Computed values

| Formula | Case | Functional | Remark | Result |
|---|---|---|---|---|
| (101)-oriented α-cristobalite SiO2 with surface concentrations of 2.4 × 10¹⁴ OSi(CH3)3/cm² and 2.4 × 10¹⁴ OH/cm² | intact adsorbed SiCl2, coverage 0.61 per nm² | r2SCAN on r2SCAN+rVV10 geometries | one of several forms of this termination; at best metastable, as a reacted form is lower | vacuum level with the adsorbate relative to that of the adsorbate-free surface 0.45 eV |
| amorphous 10:1:1 indium-gallium-zinc oxide | Ga atom (bonded to 5 O; 2.38 Å from the defect) at interstitial H (charge +1; as a hydroxyl; nearest metals Ga at 2.4 Å, In at 2.6 Å, In at 2.8 Å, In at 2.9 Å and Zn at 3.2 Å) | LAK on r2SCAN geometries | such values missed their lab check; a learned potential made the glass; includes a lasting rearrangement of the glass | ⁷¹Ga quadrupolar coupling constant C_Q 13.4 MHz |